DFT results

## Al4 Ga1 N5 in R3m, temperature: 300, grain: 20
DFT-r2SCAN results
four-phonon scattering fraction for heat-carrying modes at 300 K from the Boltzmann transport equation with r2SCAN: 1.9 %
phonon mean free path at 50% cumulative lattice thermal conductivity at 300 K (BTE, r2SCAN): 138.2 nm

## Sr4Ca2Cd3Sb6 in Pm, temperature: 300
r2SCAN+rVV10 results
four-phonon scattering fraction for heat-carrying modes at 300 K from the Boltzmann transport equation with r2SCAN: 7.3 %
phonon mean free path at 50% cumulative lattice thermal conductivity at 300 K (BTE, r2SCAN): 25.6 nm

## Ce2 O2 Se1 in P-3m1, temperature: 300
DFT-r2SCAN results
four-phonon scattering fraction for heat-carrying modes at 300 K from the Boltzmann transport equation with r2SCAN: 5.0 %
phonon mean free path at 50% cumulative lattice thermal conductivity at 300 K (BTE, r2SCAN): 35.8 nm

## O3 Pd1 Zn2 in P-4m2, temperature: 300
DFT-r2SCAN results
four-phonon scattering fraction for heat-carrying modes at 300 K from the Boltzmann transport equation with r2SCAN: 11.8 %
phonon mean free path at 50% cumulative lattice thermal conductivity at 300 K (BTE, r2SCAN): 57.0 nm